Simulation summary

When a (2 0 1)-oriented surface of orthorhombic CeGeIr (space group #62) is calculated with r2SCAN (remark: perhaps lowered by a distortion), the γ_surf is 1.2 J/m2.

When a (2 0 -1)-oriented surface of monoclinic Ag2In2SSe3 (space group #5) is calculated with r²SCAN+rVV10, the γ_surf is 0.5 J/m2.

When a (2 0 -1)-oriented surface of monoclinic C5Nb5Zr (space group #12) is calculated with PBEsol, the γ_surf is 2.1 J/m2.

When a (1 1 0)-oriented surface of Mg6Cu16Si7-type Ge7Hf6Ni16 (spin-unpolarized) is calculated with r2SCAN, the γ_surf is 2.0 J/m2.

We ran r²SCAN+rVV10 on a (10-17)-oriented surface of rhombohedral Br6Li2Re (space group #148) and found that its γ_surf is 0.2 J/m2.

When a (1 0 0)-oriented surface of monoclinic platinum(II) sulfate (space group #15) is calculated with r2SCAN, the γ_surf is 0.5 J/m2.

We ran r2SCAN on a (1 1 1)-oriented surface of orthorhombic neodymium chromite (remark: may be polar) and found that its γ_surf is 1.9 J/m2.

We ran r2SCAN on the (010) surface of Ho2CuS (space group Cmcm) and found that its γ_surf is 0.8 J/m2.

We ran r²SCAN+rVV10 on a (0 0 1)-oriented surface of orthorhombic La3Zn11 (space group #71) and found that its γ_surf is 1.2 J/m2.

When a (1 1 -1)-oriented surface of monoclinic C5Y8 (space group #12) is calculated with r2SCAN, the γ_surf is 1.0 J/m2.

When a (0 0 1)-oriented surface of orthorhombic Ni3Sc4Si (space group #25) (spin-unpolarized) is calculated with r2SCAN, the γ_surf is 1.1 J/m2.

We ran r2SCAN on a (3 1 0)-oriented surface of zircon-type lutetium orthovanadate and found that its γ_surf is 0.8 J/m2.

When a (1 0 1)-oriented surface of orthorhombic GePdTb (space group #62) is calculated with r2SCAN, the γ_surf is 1.1 J/m2.

We ran r²SCAN+rVV10 on the (0001) surface of NaLuTe2 (space group R-3m) and found that its γ_surf is 0.5 J/m2.

When a (01-12)-oriented surface of rhombohedral Cd3IrO6 (space group #148) is calculated with r2SCAN, the γ_surf is 0.9 J/m2.

When a (1 0 1)-oriented surface of tetragonal Br40Hg7SrTl24 (space group #119) is calculated with r2SCAN (remark: perhaps lowered by a distortion), the γ_surf is 0.1 J/m2.

When a (1 0 1)-oriented surface of orthorhombic BaMn2O3 (space group #71) is calculated with r2SCAN, the γ_surf is 1.0 J/m2.

When a (0 1 0)-oriented surface of orthorhombic Pt2Sr3Zn3 (space group #63) is calculated with r2SCAN, the γ_surf is 0.5 J/m2.

We ran r2SCAN on a (1 1 -2)-oriented surface of monoclinic Ba3O9Ru2Sr (space group #15) (remark: perhaps lowered by a distortion) and found that its γ_surf is 1.0 J/m2.

We ran r2SCAN on a (1 1 -1)-oriented surface of monoclinic BCu3O5 (space group #14) and found that its γ_surf is 0.7 J/m2.

We ran r2SCAN on a (2 1 1)-oriented surface of tetragonal CuN2Sr2 (space group #139) and found that its γ_surf is 0.8 J/m2.

We ran r2SCAN on a (1 1 0)-oriented surface of famatinite AlAs4Ga3 and found that its γ_surf is 0.8 J/m2.

When a (1 0 2)-oriented surface of monoclinic BPd5 (space group #14) is calculated with RPBE, the γ_surf is 1.2 J/m2.

When a (01-11)-oriented surface of trigonal Cu2Ni (space group #164) is calculated with r2SCAN, the γ_surf is 1.8 J/m2.